Simulation summary

In the lab, bulk NpN (NaCl type, Fm-3m) shows a band gap of 0 eV (metallic, no gap). Calculations on the (001) surface of NpN in Fm-3m (9.6 Å film) with HISS yield a computed band gap of 0.00 eV.
Calculations on a (101̄0) slab of hexagonal Sc₃MnAl₃Si₂ in #189 (22.8-Å-thick slab) with HSE06 hybrid DFT (remark: not the ground state; doubtful: it includes the strain energy of another functional's geometry) yield a surface energy of 1.51 J/m².
With WC, we obtain for a (001) slab of orthorhombic ScHfAg in #62 (18.1-Å-thick slab) (remark: doubtful: it includes the strain energy of another functional's geometry) a surface energy of 2.17 J/m².
Calculations on the point defect Mgᵢ⁰ in monoclinic SrMg₈Zn₄ in #12 (26 atoms per supercell, pure elements as reference) with HSE06 hybrid DFT (remark: doubtful: it includes the strain energy of another functional's geometry) yield a formation energy of 1.63 eV.
With r2SCAN+D3(BJ), we obtain for the point defect Sn_Ge⁰ (next to 6 Se) in trigonal Sn₂Ge₂S₃Se₅ in #156 (supercell of 36 atoms) a mean outward shift of the defect site's first shell of neighbours of 0.108 Å and a largest shift of a host atom of 0.115 Å.
With r2SCAN+SOC, we obtain for the point defect V_Ba⁰ in tetragonal Ba₂Cu₄SnGe₃ in #115 (30 atoms per supercell, pure elements as reference) (remark: doubtful: it includes the strain energy of another functional's geometry) a formation energy of 3.65 eV.
With GGA-PBEsol, we obtain for tetragonal TaRu₂In in #123 a formation energy of -0.32 eV per atom.
Calculations on the point defect Al_Mg in tetragonal CaMg₄Pd₂ in #136 (1 out of 16) with GGA-PBEsol yield a substitution energy of -0.43 eV.
With r2SCAN+SOC, we obtain for the point defect V_U⁰ in orthorhombic UNiO₄ in #74 (supercell of 24 atoms) (remark: doubtful: the moment doesn't fit the electron count, so bands are partly filled on this k-mesh) a net spin moment of the cell of 4.512 μB, a largest spin moment on one atom of 1.035 μB and a largest orbital moment on one atom, in size of 0.082 μB.
Calculations on tetragonal CaCu₄P₂ in #136 with BLYP (remark: doubtful: it includes the strain energy of another functional's geometry) yield a formation energy of -0.38 eV per atom.
Calculations on the point defect V_Ag⁰ (next to 3 Ag, 3 Ir and 8 Sc) in rhombohedral Sc₄IrAg₃ in #166 (supercell of 32 atoms) with MGGAC yield a density of states within about 0.4 eV of the Fermi level of 0.723 states/eV per atom.
Calculations on P substituting for O in CaOF in C2/m (1 in 8) with r2SCAN+D4 yield a net spin moment of the cell of 1 μB and a largest spin moment on one atom of 0.151 μB.
With SevenNet-l3i5 (machine-learned potential), we obtain for a (010) slab of monoclinic Mg₅CdS₆ in #12 (5.5-Å-thick slab) a surface energy of 0.98 J/m².
With r2SCAN+rVV10, we obtain for triclinic Li₆Nb₂PO₆ in #1 (pair in the middle configuration) (remark: doubtful) an interaction energy of the pair (negative for attraction) of -0.325 eV.
With r2SCAN meta-GGA, we obtain for a (100) slab of tetragonal Nb₄CrN₅ in #87 (10.3-Å-thick slab) a work function of 3.06 eV.
Calculations on rhombohedral BaLaTe₂ in #166 with HSE06 hybrid DFT (remark: doubtful: it includes the strain energy of another functional's geometry) yield a formation energy of -1.90 eV per atom.